First-principles data

- Pca2_1 HfO2 (101) slab in vacuum (8 cation layers), polar c axis, 1 NH substituting for O per face in a 36 Å² surface cell: r²SCAN on r²SCAN+rVV10 geometries (remark: not checked against measurements; includes the effect of the field from its faces' net charge; the bare film is only metastable; it may have no barrier to the lower form; only metastable) ΔE per O → NH substitution vs. the bare slab (NH3 in, H2O out, negative if favorable) 0.988 eV
- Pca2_1 Hf0.5Zr0.5O2 (100) slab in vacuum (6 cation layers), polar c axis, alternating Hf/Zr planes, 1 × (O → 2 F) per 26 Å² surface cell on each side: HSE06 on r²SCAN+rVV10 geometries (remark: not checked against measurements; the bare film is only metastable) formation energy of the F-substituted slab from the clean slab and HF with loss of H2O, per O replaced by 2 F (negative if favourable) -2.422 eV, ionisation energy change ΔIE from the bare film (bulk band-edge reference, two-face average) 0.38 eV
- a free-standing (001) film of 6 cation layers cut from tetragonal (P42/nmc) ZrO2, indexed on a 3.6 × 3.6 × 5.2 Å cell, with 2 HCl taken up on each face per 26 Å² cell: r²SCAN on r²SCAN+rVV10 geometries (remark: not checked against measurements; the bare film is only metastable) integral adsorption energy per HCl, starting from the uncovered film (negative for exothermic uptake) -1.246 eV